Simulation summary

α-AlF3(01-12) at its sixfold site, reaction Al(acac)2* + F* → Al vacancy + AlF(acac)2(g) at a top Al atom (originally bonded to 6 F), 1.92 nm² cell | RPBE//r²SCAN+rVV10 (remark: not checked against measurements; a state may be metastable) | E_des of the etch product 1.39 eV
organosilica glass (SiCOH) with Si:CH3 = 3:1 (model composition Si30C10O55H30), reaction Si-O + HBr → Si-Br + H-O of one molecule with one Si-O bond, at one 1.65 Å bond picked for a low transition state, with the attacked Si bonded to 3 O and 1 C, and the leaving O to 2 Si at an angle of 122° to the bond, before the molecule comes | r²SCAN+rVV10 (remark: the glass is a bond-switching model) | Bader charge on the attacked Si atom 3.16 e | net Bader charge on the departing O -1.63 e
SiH3SiH2 adsorbed on the Ru/Si-terminated (110) facet of RuSi with CsCl-type structure at an Si precoverage of 14.4 per nm², slab cell with a surface area of 0.97 nm² | optB88-vdW//rev-vdW-DF2 (remark: the same calculation in rev-vdW-DF2 missed its lab check on clean surfaces; the surface itself rearranges) | formation energy referenced to gas-phase SiH4 and H2 -0.61 eV
α-cristobalite SiO2(101) with 4.9 single silanols per nm², band of the antisymmetric Mo-Cl stretch of Cl bonded to Mo (one mode per cell) at the reacting site after the step O-MoCl4* + AlMe3 → O-MoMeCl3* + AlMe2Cl (earlier: MoCl5 binds at O-H and loses Cl as HCl), 1.6 nm² cell | r²SCAN+rVV10 (remark: such values missed their lab check in r2SCAN+rVV10; the product may have lower forms; less sure, as it couples to atoms that were held) | band position (harmonic approximation) 376 cm-1 | harmonic frequency with H replaced by D 373 cm-1
ordered inverse spinel zinc orthostannate (space group P4_122), La on the Sn site | r2SCAN | net atomic charge of La from Bader analysis, defect charge state -1 2.07 e
monoclinic hafnium dioxide, Ba on the Hf site, charge -1, spin 1/2, about C1 symmetry, nucleus: Hf with 7 O at 1.98 to 2.33 Å, 2.28 Å from the atom with the most spin | HSE06 (remark: this charge is never the stable one) | N↑ − N↓ in the atom's Voronoi cell -0.013 electrons | net s-electron spin within the atom's projector augmented-wave sphere -0.001 electrons | PAW-sphere p spin population of the atom -0.001 electrons | d-projected spin magnetization within the atom's PAW sphere -0.012 electrons
luzonite Ga3AlAs4, Ni on the Al site, ordered alloy | r²SCAN with HSE06 band edges (remark: less sure for a partly filled d or f shell; a charge may not be stable; this method missed its lab check) | double acceptor level (−/2−) above E_v 1.39 eV | double acceptor level (−/2−) below E_c 0.29 eV
surface reaction CH2CHCH2(ads) → CH2CHCH(ads) + H(ads) on Al/Rh-terminated RhAl(110) initially covered with AlCl at 5.9 per nm², slab cell with a surface area of 1.01 nm² | r²SCAN+rVV10//rev-vdW-DF2 (remark: the same calculation in rev-vdW-DF2 missed its lab check on clean surfaces' barriers; an adsorbed state may be short-lived; a lower path, on which other bonds change too, may exist; only an estimate, as no saddle converged) | activation energy from the adsorbed reactant 1.61 eV | reverse barrier referenced to the products adsorbed separately 0.76 eV
cubic gallium(III) arsenide, complex formed by B on the Ga site and a missing As atom, charge 0, spin 1/2, about Cs symmetry, nucleus: As with 4 Ga at 2.45 to 2.46 Å, 5.87 Å from the atom with the most spin | r²SCAN on HSE06 geometries (remark: this charge is never the stable one) | eQV_zz/h at the ⁷⁵As nucleus 9.69 MHz | N↑ − N↓ in the atom's Voronoi cell 0.021 electrons
cubic scandium(III) oxide (space group Ia-3), complex formed by F on the O site and Zr on the Sc site, charge 0, on the Sc site with 6 O at 2.08 to 2.16 Å, atom: F with 3 Sc at 2.14 to 2.27 Å, 1 Zr at 2.64 Å and 4 O at 2.66 to 2.76 Å, part of the defect | HSE06 ΔSCF on r²SCAN geometries (remark: such values missed their lab check, which had only other elements) | F 1s core-level binding energy shift relative to substitutional F on the O site in charge state +1 -0.73 eV
α-bismuth(III) telluride, Ni interstitial defect, each chemical potential set to the energy per atom of the pure element | rev-vdW-DF2 with HSE06 band edges (remark: a lower state may be missing; not checked against measurements) | formation energy ΔE_f with the Fermi level at the center of the bandgap 0.72 eV | energetically most favorable charge state, Fermi level halfway between VBM and CBM 0.00 e
Zr_Zn-doped Zn2SnO4 (P4122) at 6.25% site fraction, 1.5×10²¹ Zr/cm³, charge-neutral periodic doping, site bonded to 6 oxygen atoms, cell fixed to the undoped r2SCAN lattice, dopant site symmetry 2, no spin-orbit interaction | r2SCAN (remark: the same calculation in HSE06 missed its lab check; another form is close in energy, and other methods may prefer it) | calculated ΔE_g (undoped host, same electron density, jellium background) -0.042 eV | absorption-edge blueshift for the pristine host with as many added electrons and a uniform compensating background 1.892 eV | electron optical effective mass (undoped host, same electron concentration, jellium background) 0.586 m_0 | unscreened plasma frequency of the undoped host with the same number of electrons in a jellium background 2.70 eV
H2O2 on Ir(111) in the presence of preadsorbed EtCp (1.9 ligands/nm²), slab cell with a surface area of 1.61 nm² | r²SCAN+rVV10//rev-vdW-DF2 (remark: the same calculation in rev-vdW-DF2 missed its lab check on clean surfaces; the clean surface's cell may differ in width; it binds differently on the clean surface) | adsorption energy difference from the bare surface (positive if weaker) -0.05 eV
Si at the Σ5 (001) twist grain boundary in bcc W, one solute atom per 1.00 nm² | RPBE (remark: the same calculation in r2SCAN missed its lab check) | segregation energy at the most stable site, relative to a substitutional site in bulk W (negative = favorable segregation) -1.46 eV
amorphous gallium zinc oxide with an atomic Ga:Zn ratio of 1:1, Zn atom (bonded to 5 O; 3.50 Å from the defect) at an O vacancy (charge +2; the missing O was bonded to 1 Ga and 3 Zn; nearest metals Ga at 2.1 Å, Zn at 2.7 Å, Zn at 2.8 Å, Zn at 2.9 Å and Ga at 3.2 Å) | HSE06 on r²SCAN geometries (remark: such values missed their lab check; a learned potential made the glass; includes a lasting rearrangement of the glass) | ⁶⁷Zn C_Q 34.8 MHz
the reaction Al(CH3)3* → Al(CH3)2* + CH3* on Al-terminated RuAl(100) precovered with 22.3 Ru per nm², 1.07 nm² cell | harmonic transition-state theory on r²SCAN+rVV10//rev-vdW-DF2 (remark: the same calculation in rev-vdW-DF2 missed its lab check on clean surfaces' barriers; the program warned about an electronic state; an adsorbed state may be short-lived; the surface itself rearranges; the layer rearranges into a lower form than its reference; the layer has a lower arrangement that the search missed; the layer is metastable; no saddle was found on the path) | log10 of the site-normalized backward rate constant in s⁻¹ at unit coverages, 300 °C 9.5
intermediate in the aqueous oxidation of the Si-Si bond of SiH(OH)-SiH2 in the ring SiH(OH)(SiH2)5 (a cluster model of amorphous silicon) by HO2⁻, 3 further explicit waters, etchant at 1 mol/L, multistep oxidation; at this point: adduct | ωB97M-V/SMD//B3LYP-D4 | Si(central)–Si(leaving) Wiberg index 0.85 | intrinsic atomic orbital partial charge on the central silicon atom 0.93 e | q_IAO(leaving Si) 0.10 e
sinoite (disilicon dinitride oxide), complex formed by C on the N site and a missing N atom, minimum-energy geometry along the jump path | PBEsol (remark: a rival form or path lies close; not checked against measurements) | V_rel (q = 0) 1.6 Å³
sapphire (aluminium oxide), complex formed by C on the Al site and Zn on the Al site, q = +1, S = 1/2, approximately C1 symmetry | PBEsol on HSE06 geometries | total net spin on aluminum atoms 0.00 electrons | total net spin on carbon atoms 0.00 electrons | total net spin on oxygen atoms 0.94 electrons | total net spin on zinc atoms 0.06 electrons
amorphous Ga-Zn oxide (Ga:Zn = 2:1), O atom (bonded to 2 Ga and 1 Zn; 3.06 Å from the defect) at interstitial H (charge -1; as a hydroxyl; nearest metals Ga at 2.5 Å, Zn at 2.5 Å, Ga at 2.5 Å, Ga at 2.7 Å and Ga at 2.8 Å) | HSE06 on r²SCAN geometries (remark: such values missed their lab check; a learned potential made the glass; metals trap two of the electrons) | NQCC C_Q for ¹⁷O 5.51 MHz
In-Sb bond oxidation in an aqueous medium with H2O2 as the oxidizing agent (InSb represented by an InCl2(H2O)-SbH2 cluster), 3 additional explicit water molecules, 1 M etchant, stepwise oxidation | LC-ωPBE-D3(BJ)/SMD//B3LYP-D4 (remark: this method missed its lab check; the metal has fewer neighbors than in many solids, so may react far more easily than its film; the metal may hold too few waters; ωB97M-V's barriers on metals are below measured ones) | per-bond log10 TST rate (rate in s⁻¹) for 1 M etchant at T = 25 °C -11.9
cobalt disilicide (space group Fm-3m), bismuth impurity atoms dissolved, rich limits from the elemental reference phases or the onset of spontaneous vacancy formation, neglecting secondary compound phases | optB86b-vdW on r²SCAN geometries (remark: the same calculation in r2SCAN missed its lab check; this route is in doubt) | activation energy for Si-vacancy-mediated diffusion at equilibrium under Co-rich conditions, referenced to the most stable site 1.93 eV | equilibrium activation energy Q for diffusion via Si vacancies in the Si-rich limit, measured from its lowest-energy site 2.60 eV
a-InGaZnO4 at a low density of 5.24 g/cm³, O atom (neighbours Zn at 1.81 Å (which has 3 O), Ga at 1.84 Å (4 O), In at 2.07 Å (4 O); 2.31 Å from the defect) at an O vacancy (charge +2; the missing O was bonded to 2 In and 2 Zn; nearest metals In at 2.4 Å, Zn at 2.4 Å, Zn at 2.5 Å, In at 2.7 Å and Ga at 3.4 Å) | LAK with a full core hole on r²SCAN geometries (remark: such values missed their lab check; a learned potential made the glass) | defect-induced shift of the same atom's O K-edge onset 0.13 eV | O K-edge absorption centroid shift relative to the same atom without the defect -0.11 eV
Ta(CH3O)3 on Al3Ta(110) with Al termination and an O precoverage of 10.8 per nm², slab cell with a surface area of 1.4 nm² | rev-vdW-DF2 (remark: the surface itself rearranges; the layer rearranges into a lower form than its reference) | change in work function due to adsorption -1.33 eV | largest harmonic frequency of the adsorbed species 3037 cm-1